Relaxed structures from a DFT study of the reaction O-H* + (O)2TaCl3* → (O)3TaCl2* + HCl (later ligand exchange; following O-H* + TaCl5 → O-TaCl4* + HCl and then O-H* + O-TaCl4* → (O)2TaCl3* + HCl; the grafted Ta is bonded to two O and one OH of the surface) on hydroxylated α-Al2O3(0001), with 15.3 bridging OH per nm²

They can include metastable forms, forms that only their symmetry keeps from distorting, and reference structures, such as a clean host or a free molecule. Many lattices were held, and may come from another functional. Learned potentials proposed many of the starting structures, and made any amorphous part.

A slab (49 Al, 2 Cl, 18 H, 84 O and 1 Ta atoms), relaxed in r2SCAN+rVV10 with the first 35 atoms held:
154
Lattice="12.5758 0 0 -6.2879 10.891 0 0 0 22.5" pbc="T T F"
Al 0.001 0 6
Al 8.085 1.556 6
Al 3.594 3.112 6
Al -0.897 4.668 6
Al 7.187 6.224 6
Al 2.696 7.78 6
Al -1.796 9.335 6
O 11.002 0.59 6.137
O 1.299 1.069 6.137
O 3.871 1.453 6.137
O 6.511 2.146 6.137
O 9.383 2.625 6.137
O -0.621 3.009 6.137
O 2.019 3.702 6.137
O 4.892 4.181 6.137
O 7.464 4.565 6.137
O -2.472 5.258 6.137
O 0.401 5.737 6.137
O 2.972 6.121 6.137
O 5.612 6.814 6.137
O -4.091 7.293 6.137
O -1.519 7.677 6.137
O 1.121 8.369 6.137
O 3.994 8.848 6.137
O 6.565 9.233 6.137
O -3.37 9.925 6.137
O -0.498 10.404 6.137
O 2.074 10.788 6.137
Al 5.39 1.038 7.002
Al 0.899 2.594 7.002
Al 8.984 4.149 7.002
Al 4.492 5.705 7.002
Al 0.001 7.261 7.002
Al -4.49 8.817 7.002
Al 3.594 10.373 7.002
Al 2.695 0.515 7.274
Al 10.776 2.073 7.277
Al 6.293 3.631 7.278
Al 1.798 5.19 7.272
Al -2.695 6.745 7.278
Al 5.39 8.298 7.283
Al 0.901 9.858 7.281
O 4.28 0.071 8.28
O 6.791 0.565 8.281
O 9.6 0.935 8.278
O -0.217 1.615 8.279
O 2.297 2.101 8.259
O 5.114 2.487 8.273
O 7.871 3.181 8.282
O 10.382 3.669 8.273
O 0.614 4.044 8.277
O 3.371 4.731 8.287
O 5.887 5.225 8.275
O 8.701 5.599 8.276
O -1.113 6.295 8.271
O 1.403 6.791 8.285
O 4.201 7.149 8.289
O 6.971 7.846 8.273
O -3.09 8.343 8.272
O -0.277 8.717 8.283
O 2.472 9.406 8.287
O 4.986 9.892 8.277
O -4.776 10.265 8.275
Al 3.606 3.085 9.127
Al -0.911 4.668 9.138
Al 7.188 6.226 9.149
Al 8.093 1.562 9.161
Al 2.698 7.799 9.18
Al -1.8 9.343 9.154
Al 6.284 10.871 9.161
Al 5.407 1.037 9.618
Al 0.868 2.545 9.579
Al 8.979 4.156 9.616
Al 4.505 5.711 9.608
Al -0.004 7.298 9.597
Al -4.492 8.823 9.608
Al 3.592 10.381 9.623
O 2.209 3.512 10.397
O 0.217 5.657 10.424
O 8.31 7.189 10.445
O 8.362 0.14 10.463
O 11.19 0.489 10.47
O 1.115 0.952 10.46
O 3.884 1.675 10.465
O 6.695 2.053 10.476
O 9.208 2.535 10.473
O -0.603 3.249 10.464
O 4.69 4.077 10.463
O 7.459 4.799 10.462
O -2.274 5.153 10.454
O 2.94 6.335 10.482
O 5.804 6.708 10.45
O -1.519 7.915 10.451
O 1.308 8.232 10.521
O 3.797 8.74 10.463
O 6.562 9.458 10.454
O -3.178 9.82 10.46
O -0.671 10.299 10.469
Al 1.792 5.079 11.078
Al 2.698 0.517 11.386
Al 10.798 2.093 11.414
Al 6.288 3.655 11.413
Al -2.691 6.758 11.374
Al 5.394 8.301 11.404
Al 0.919 9.868 11.406
Al 12.551 0.01 11.737
Al 8.068 1.604 11.734
Al 3.593 3.129 11.708
Al -0.907 4.721 11.723
Al 7.19 6.264 11.714
Al -1.805 9.368 11.725
Al 2.703 7.808 11.812
O 0.678 4.4 12.549
O 3.076 4.675 12.525
O 8.726 5.77 12.546
O 4.072 0.002 12.621
O 6.932 0.467 12.602
O 9.612 1.142 12.577
O -0.406 1.544 12.625
O 2.443 2.025 12.605
O 5.098 2.714 12.604
O 7.653 3.128 12.625
O -1.984 3.585 12.624
O 6.012 5.174 12.574
O -1.315 6.258 12.578
H -0.625 6.94 12.635
O 4.264 7.377 12.582
O 6.8 7.786 12.591
O -2.945 8.242 12.588
H 7.55 8.404 12.618
O -0.263 8.879 12.57
O 2.293 9.373 12.611
O 5.12 9.783 12.578
H 3.054 9.98 12.641
O -4.756 10.449 12.554
H 4.834 0.607 12.66
H 0.376 2.117 12.675
H 8.391 3.761 12.664
H 4.517 6.447 12.694
O 1.681 6.861 13.087
H 2.832 1.715 13.43
H -2.614 7.968 13.448
H 5.336 9.427 13.445
H 7.283 0.203 13.457
H 9.778 1.374 13.492
H 5.222 2.999 13.512
H -1.614 3.368 13.486
H 6.226 4.981 13.49
H 8.906 5.972 13.465
H -0.077 9.064 13.492
H -4.591 10.62 13.482
Ta 1.815 5.229 13.844
Cl 0.13 4.941 15.482
Cl 3.526 4.875 15.459

A slab (49 Al, 2 Cl, 18 H, 84 O and 1 Ta atoms), relaxed in r2SCAN+rVV10 with the first 35 atoms held:
154
Lattice="12.5758 0 0 -6.2879 10.891 0 0 0 22.5" pbc="T T F"
Al 0.001 0 6
Al 8.085 1.556 6
Al 3.594 3.112 6
Al -0.897 4.668 6
Al 7.187 6.224 6
Al 2.696 7.78 6
Al -1.796 9.335 6
O 11.002 0.59 6.137
O 1.299 1.069 6.137
O 3.871 1.453 6.137
O 6.511 2.146 6.137
O 9.383 2.625 6.137
O -0.621 3.009 6.137
O 2.019 3.702 6.137
O 4.892 4.181 6.137
O 7.464 4.565 6.137
O -2.472 5.258 6.137
O 0.401 5.737 6.137
O 2.972 6.121 6.137
O 5.612 6.814 6.137
O -4.091 7.293 6.137
O -1.519 7.677 6.137
O 1.121 8.369 6.137
O 3.994 8.848 6.137
O 6.565 9.233 6.137
O -3.37 9.925 6.137
O -0.498 10.404 6.137
O 2.074 10.788 6.137
Al 5.39 1.038 7.002
Al 0.899 2.594 7.002
Al 8.984 4.149 7.002
Al 4.492 5.705 7.002
Al 0.001 7.261 7.002
Al -4.49 8.817 7.002
Al 3.594 10.373 7.002
Al 2.694 0.516 7.28
Al 10.776 2.072 7.281
Al 6.292 3.628 7.277
Al 1.796 5.188 7.271
Al -2.694 6.744 7.281
Al 5.393 8.301 7.277
Al 0.898 9.858 7.279
O 4.275 0.069 8.281
O 6.783 0.562 8.279
O 9.593 0.934 8.279
O -0.221 1.623 8.288
O 2.291 2.11 8.269
O 5.107 2.489 8.275
O 7.867 3.178 8.281
O 10.381 3.662 8.285
O 0.605 4.044 8.286
O 3.378 4.731 8.274
O 5.896 5.226 8.275
O 8.705 5.595 8.277
O -1.106 6.286 8.291
O 1.4 6.778 8.287
O 4.218 7.16 8.26
O 6.975 7.847 8.274
O -3.091 8.34 8.271
O -0.282 8.711 8.277
O 2.475 9.409 8.273
O 4.988 9.897 8.274
O -4.778 10.267 8.276
Al 3.598 3.098 9.133
Al 7.202 6.229 9.15
Al 2.713 7.806 9.142
Al 8.079 1.555 9.161
Al -0.914 4.657 9.164
Al -1.8 9.336 9.155
Al 6.282 10.878 9.163
Al 5.383 1.035 9.618
Al 0.869 2.563 9.6
Al 8.97 4.144 9.619
Al 4.542 5.709 9.577
Al -0.007 7.279 9.605
Al -4.498 8.824 9.61
Al 3.585 10.385 9.619
O 2.178 3.581 10.416
O 3.023 6.378 10.386
O 5.81 6.709 10.449
O 8.308 7.185 10.445
O 8.345 0.125 10.461
O 11.18 0.484 10.469
O 1.101 0.954 10.465
O 3.853 1.684 10.461
O 6.673 2.044 10.475
O 9.185 2.516 10.47
O -0.603 3.239 10.523
O 4.675 4.084 10.465
O 7.451 4.791 10.464
O -2.28 5.138 10.463
O 0.224 5.608 10.494
O -1.523 7.901 10.452
O 1.314 8.24 10.466
O 3.799 8.753 10.456
O 6.555 9.457 10.457
O -3.187 9.814 10.462
O -0.686 10.291 10.465
Al 1.89 5.236 11.07
Al 2.682 0.509 11.401
Al 10.761 2.061 11.418
Al 6.264 3.645 11.415
Al -2.699 6.748 11.378
Al 5.384 8.297 11.404
Al 0.903 9.844 11.395
Al 12.536 0.001 11.741
Al 8.036 1.581 11.734
Al 3.546 3.126 11.709
Al 7.179 6.256 11.712
Al 2.695 7.793 11.748
Al -1.816 9.361 11.729
Al -0.948 4.674 11.773
O 2.988 4.642 12.526
O 6.908 0.437 12.595
O 9.574 1.095 12.571
O -0.457 1.515 12.646
O 2.386 2.012 12.567
O 5.061 2.711 12.593
O 7.624 3.107 12.628
O 10.473 3.547 12.606
O 5.996 5.165 12.579
O 8.707 5.767 12.553
O -1.341 6.235 12.591
O 1.58 6.588 12.581
H -0.627 6.896 12.622
O 4.228 7.353 12.579
O 6.782 7.775 12.594
O -2.953 8.231 12.59
H 7.526 8.4 12.627
O -0.273 8.85 12.553
O 2.254 9.302 12.621
O 5.102 9.766 12.582
O -4.776 10.432 12.562
O -2.233 10.883 12.618
H 4.805 0.609 12.671
H 0.313 2.1 12.726
H 8.38 3.72 12.666
H 4.497 6.423 12.657
H 3.017 9.905 12.683
O 0.356 4.239 13.075
H -2.611 7.965 13.448
H 5.336 9.417 13.447
H 7.236 0.178 13.461
H 9.754 1.301 13.489
H 2.673 1.831 13.468
H 5.166 2.954 13.515
H -1.742 3.313 13.467
H 6.267 4.941 13.473
H 8.876 6.001 13.466
H -0.058 8.983 13.478
H -4.597 10.618 13.485
Ta 1.685 5.186 13.843
Cl 2.899 3.824 15.39
Cl 0.855 6.554 15.575

A slab (49 Al, 2 Cl, 18 H, 84 O and 1 Ta atoms), relaxed in r2SCAN+rVV10 with the first 35 atoms held:
154
Lattice="12.5758 0 0 -6.2879 10.891 0 0 0 22.5" pbc="T T F"
Al 0.001 0 6
Al 8.085 1.556 6
Al 3.594 3.112 6
Al -0.897 4.668 6
Al 7.187 6.224 6
Al 2.696 7.78 6
Al -1.796 9.335 6
O 11.002 0.59 6.137
O 1.299 1.069 6.137
O 3.871 1.453 6.137
O 6.511 2.146 6.137
O 9.383 2.625 6.137
O -0.621 3.009 6.137
O 2.019 3.702 6.137
O 4.892 4.181 6.137
O 7.464 4.565 6.137
O -2.472 5.258 6.137
O 0.401 5.737 6.137
O 2.972 6.121 6.137
O 5.612 6.814 6.137
O -4.091 7.293 6.137
O -1.519 7.677 6.137
O 1.121 8.369 6.137
O 3.994 8.848 6.137
O 6.565 9.233 6.137
O -3.37 9.925 6.137
O -0.498 10.404 6.137
O 2.074 10.788 6.137
Al 5.39 1.038 7.002
Al 0.899 2.594 7.002
Al 8.984 4.149 7.002
Al 4.492 5.705 7.002
Al 0.001 7.261 7.002
Al -4.49 8.817 7.002
Al 3.594 10.373 7.002
Al 2.695 0.517 7.279
Al 10.775 2.073 7.281
Al 6.292 3.628 7.277
Al 1.796 5.187 7.271
Al -2.695 6.743 7.282
Al 5.394 8.3 7.275
Al 0.897 9.858 7.279
O 4.274 0.068 8.282
O 6.783 0.559 8.278
O 9.593 0.932 8.278
O -0.221 1.624 8.287
O 2.291 2.113 8.272
O 5.106 2.488 8.273
O 7.867 3.178 8.278
O 10.382 3.662 8.284
O 0.605 4.044 8.286
O 3.375 4.734 8.275
O 5.895 5.227 8.275
O 8.705 5.596 8.278
O -1.106 6.287 8.291
O 1.402 6.777 8.289
O 4.216 7.162 8.258
O 6.976 7.847 8.274
O -3.091 8.339 8.273
O -0.282 8.71 8.278
O 2.476 9.408 8.274
O 4.988 9.896 8.275
O -4.776 10.268 8.274
Al 3.6 3.101 9.135
Al 2.713 7.804 9.136
Al 8.077 1.556 9.16
Al -0.916 4.657 9.165
Al 7.204 6.229 9.16
Al -1.8 9.335 9.157
Al 6.285 10.88 9.155
Al 5.385 1.034 9.619
Al 0.87 2.568 9.601
Al 8.967 4.143 9.622
Al 4.544 5.706 9.577
Al -0.012 7.276 9.606
Al -4.494 8.818 9.609
Al 3.584 10.387 9.616
O 2.176 3.585 10.427
O 3.035 6.385 10.4
O 5.804 6.721 10.44
O 8.346 0.119 10.462
O 11.18 0.483 10.467
O 1.102 0.956 10.461
O 3.853 1.679 10.462
O 6.674 2.04 10.47
O 9.189 2.511 10.462
O -0.603 3.238 10.522
O 4.667 4.079 10.459
O 7.45 4.788 10.461
O -2.281 5.138 10.464
O 0.223 5.607 10.491
O 8.299 7.185 10.455
O -1.526 7.898 10.455
O 1.314 8.241 10.465
O 3.803 8.753 10.463
O 6.56 9.461 10.453
O -3.188 9.812 10.462
O -0.688 10.288 10.466
Al 1.89 5.243 11.079
Al 2.683 0.503 11.4
Al 10.758 2.064 11.415
Al 6.262 3.644 11.434
Al -2.711 6.745 11.388
Al 5.397 8.302 11.375
Al 0.897 9.846 11.398
Al 12.54 0.015 11.725
Al 8.038 1.581 11.729
Al 3.552 3.107 11.708
Al 7.157 6.229 11.737
Al 2.678 7.792 11.735
Al -1.818 9.356 11.732
Al -0.952 4.677 11.772
O 8.702 5.763 12.547
O 6.909 0.432 12.587
O 9.577 1.085 12.568
O -0.456 1.518 12.643
O 2.381 2.002 12.564
O 5.059 2.702 12.605
O 7.626 3.093 12.613
O 10.474 3.544 12.604
O 3.015 4.62 12.552
O 6.018 5.121 12.593
H 5.133 5.517 12.638
O -1.343 6.235 12.595
O 1.591 6.561 12.563
H -0.627 6.894 12.621
O 4.226 7.305 12.559
O 6.758 7.77 12.602
O -2.961 8.232 12.592
H 7.516 8.379 12.635
O -0.273 8.845 12.554
O 2.255 9.293 12.633
O 5.125 9.767 12.597
O -4.783 10.429 12.564
O -2.237 10.878 12.62
H 4.792 0.615 12.685
H 0.313 2.104 12.724
H 8.356 3.729 12.69
H 3.003 9.916 12.681
O 0.354 4.244 13.072
H 5.503 9.499 13.439
H 7.212 0.197 13.467
H 9.743 1.318 13.483
H 2.671 1.838 13.468
H 5.224 3.074 13.477
H -1.742 3.311 13.465
H 8.832 5.934 13.481
H 4.368 7.598 13.462
H -2.631 7.957 13.453
H -0.06 8.981 13.48
H -4.594 10.649 13.477
Ta 1.707 5.152 13.843
Cl 2.762 3.706 15.416
Cl 1.078 6.656 15.552
